{"formula": "Co₃Ag₃Cu₃In₂Pd", "sg": "P3m1, No. 156", "xc": "MACE-MPA-0 (machine-learned potential)", "ΔH_f [eV/atom]": 0.18}
{"formula": "CrAsSe₄", "sg": "P2/m, No. 10", "case": "two-dimensional crystal, 1 ML", "xc": "DFT (LDA)", "remark": "doubtful: it includes the strain energy of another functional's geometry", "ΔH_f [eV/atom]": -0.15}
{"formula": "NaLiY₂S₄", "sg": "C2/m, No. 12", "xc": "PET-OMat-S (machine-learned potential)", "ΔH_f [eV/atom]": -1.87}
{"formula": "InAl2BP4", "sg": "Pm", "xc": "DFT (PBEsol)", "remark": "doubtful: it includes the strain energy of another functional's geometry", "ΔH_f [eV/atom]": -0.25}
{"formula": "Co₂B (dicobalt boride)", "sg": "I4/mcm, No. 140", "xc": "DFT (PBEsol)", "ΔH_f [eV/atom]": -0.30}
{"formula": "PdNiTe4", "sg": "C2/m", "xc": "SevenNet-l3i5 (machine-learned potential)", "ΔH_f [eV/atom]": -0.30}
{"formula": "Zr3Se4S2", "case": "sheet", "xc": "PET-OMAD-S (machine-learned potential)", "ΔH_f [eV/atom]": -1.41}
{"formula": "Cu2Ag2SO", "sg": "Cmm2", "xc": "BLYP", "ΔH_f [eV/atom]": -0.27}
{"formula": "In₄Ga₄As₄Bi₃Sb", "sg": "R3m, No. 160", "xc": "LDA+SOC", "remark": "doubtful: it includes the strain energy of another functional's geometry", "ΔH_f [eV/atom]": -0.08}
{"formula": "ordered In₀.₇₅Ga₀.₂₅Sb", "sg": "Cm, No. 8", "xc": "vdW-DF-cx", "remark": "doubtful: it includes the strain energy of another functional's geometry", "ΔH_f [eV/atom]": -0.07}
{"formula": "WMoTe2S2", "case": "sheet", "xc": "rSCAN", "remark": "doubtful: it includes the strain energy of another functional's geometry", "ΔH_f [eV/atom]": -0.58}
{"formula": "Cd₈S₄TeSe₃", "sg": "P3m1, No. 156", "xc": "DFT (PBE)", "ΔH_f [eV/atom]": -0.59}
{"formula": "Al₃Ga₃AsP₅", "sg": "Cm, No. 8", "xc": "r2SCAN+D3(BJ)", "remark": "doubtful: it includes the strain energy of another functional's geometry", "ΔH_f [eV/atom]": -0.60}
{"formula": "YCl (yttrium monochloride)", "sg": "R3̄m, No. 166", "case": "two-dimensional crystal, 1 ML", "xc": "PBE+D3(BJ)", "ΔH_f [eV/atom]": -1.52}
{"formula": "L10 NiFe", "sg": "P4/mmm", "xc": "vdW-DF2", "remark": "doubtful: it includes the strain energy of another functional's geometry", "ΔH_f [eV/atom]": -0.04}
{"formula": "Hf2Ti2N4BrCl3", "sg": "Pm", "xc": "optB88-vdW", "ΔH_f [eV/atom]": -1.98}
{"formula": "AlInGa₂Sb₄", "sg": "Pm, No. 6", "xc": "DFT (PBEsol)", "ΔH_f [eV/atom]": -0.08}
{"formula": "NiAs-type magnesium telluride", "xc": "PBE+D4", "ΔH_f [eV/atom]": -0.89, "lab value": "MgTe (phase not stated): formation enthalpy = -50 kcal/mol (298 K)"}
{"formula": "InBAlAs3", "sg": "Imm2", "xc": "DFT (PBEsol)", "ΔH_f [eV/atom]": 0.01}
{"formula": "YScAl₂N₄", "sg": "Pmm2, No. 25", "xc": "DFT (PBEsol)", "ΔH_f [eV/atom]": -1.50}
{"formula": "WReS4", "sg": "C2/m", "case": "sheet, 1 layer", "xc": "DFT (LDA)", "remark": "doubtful: it includes the strain energy of another functional's geometry", "ΔH_f [eV/atom]": -0.68}
{"formula": "double perovskite MgLa₂TiO₆", "xc": "DFT (PBEsol)", "ΔH_f [eV/atom]": -3.37}
{"formula": "CuAl₅O₈", "sg": "Pmna, No. 53", "xc": "RPBE", "remark": "doubtful: it includes the strain energy of another functional's geometry", "ΔH_f [eV/atom]": -2.41}
{"formula": "Al₂S₃ (dialuminum trisulfide)", "sg": "R3̄c, No. 167", "xc": "DFT (r2SCAN)", "remark": "doubtful: it includes the strain energy of another functional's geometry", "ΔH_f [eV/atom]": -1.22, "lab value": "Al2S3 (P61): formation enthalpy = -724 kJ/mol (single crystal, 298 K)"}
{"formula": "CoCuAl₂", "sg": "Cmmm, No. 65", "xc": "DFT (r2SCAN)", "remark": "doubtful: it includes the strain energy of another functional's geometry", "ΔH_f [eV/atom]": -0.20}
{"formula": "Zr₃Ti₄PdSi₈", "sg": "Pm, No. 6", "xc": "DFT (LDA)", "remark": "doubtful: it includes the strain energy of another functional's geometry", "ΔH_f [eV/atom]": -0.76}
{"formula": "Ga₃TeSe₂", "case": "two-dimensional crystal", "xc": "PET-OMat-S (machine-learned potential)", "ΔH_f [eV/atom]": -0.50}
{"formula": "Cd3Se2S", "sg": "Cc", "xc": "PET-OMAD-S+D3(BJ) (machine-learned potential)", "ΔH_f [eV/atom]": -0.54}
{"formula": "ZrVTe₃S₅", "sg": "P1, No. 1", "xc": "TPSS", "remark": "doubtful: it includes the strain energy of another functional's geometry", "ΔH_f [eV/atom]": -0.51}
{"formula": "ordered Ge₀.₃₇₅Sn₀.₃₇₅Si₀.₂₅", "sg": "Cm, No. 8", "xc": "DFT (PBE)", "ΔH_f [eV/atom]": 0.16}
{"formula": "InGa₃N₃As", "sg": "Cm, No. 8", "xc": "DFT (PBEsol)", "ΔH_f [eV/atom]": -0.10}
{"formula": "MgCdZn₂O₄", "sg": "P3m1, No. 156", "xc": "MACE-MPA-0 (machine-learned potential)", "ΔH_f [eV/atom]": -1.74}